DFT results

Q: What does r2SCAN meta-GGA give for B20 MnSi (space group P213)?
A: The G is 107 GPa and the elastic modulus (E) is 269 GPa.

Task: estimate the r2SCAN meta-GGA result for InHgYS4 (space group Imma).
Answer: G 20 GPa and elastic modulus (E) 56 GPa

Task: estimate the r2SCAN meta-GGA result for ZrYN2 (space group R-3m).
Answer: G 151 GPa and elastic modulus (E) 367 GPa

Task: estimate the r²SCAN+rVV10 result for Li2In5As3Te4 (space group Cmc21).
Answer: G 15 GPa and elastic modulus (E) 40 GPa

Task: estimate the r2SCAN meta-GGA result for tetragonal CdCu2GeSe4.
Answer: G 25 GPa and elastic modulus (E) 66 GPa

Q: What does r²SCAN+rVV10 give for NbMnO5 (space group P4/n)?
A: The G is 51 GPa and the elastic modulus (E) is 117 GPa.

Task: estimate the r²SCAN+rVV10 result for GaRh2As (space group Pmn21).
Answer: G 69 GPa and elastic modulus (E) 183 GPa

Q: What does r2SCAN meta-GGA give for Fe8LaCa3As8 (space group P4/mmm)?
A: The G is 24 GPa and the elastic modulus (E) is 65 GPa.

Task: estimate the r2SCAN meta-GGA result for Ta12Na5N20 (space group C2/m).
Answer: G 107 GPa and elastic modulus (E) 265 GPa

Q: What does r²SCAN+U+rVV10 give for MnHAsO3 (space group P-31m)?
A: The G is 12 GPa and the elastic modulus (E) is 30 GPa.

Task: estimate the r2SCAN meta-GGA result for monoclinic Ta6S.
Answer: G 82 GPa and elastic modulus (E) 217 GPa

Task: estimate the r2SCAN meta-GGA result for RhB8 (space group P-3m1).
Answer: G 122 GPa and elastic modulus (E) 309 GPa

Task: estimate the r²SCAN+rVV10 result for TaAg3Te4 (space group P-43m).
Answer: G 11 GPa and elastic modulus (E) 27 GPa

Q: What does r²SCAN+rVV10 give for ZrTi4WO13 (space group C2/m)?
A: The G is 57 GPa and the elastic modulus (E) is 150 GPa.

Task: estimate the r²SCAN+rVV10 result for Nb4Tl2O11 (space group C2/c).
Answer: G 63 GPa and elastic modulus (E) 167 GPa

Q: What does r²SCAN+rVV10 give for BeHgO2 (space group P21)?
A: The G is 26 GPa and the elastic modulus (E) is 69 GPa.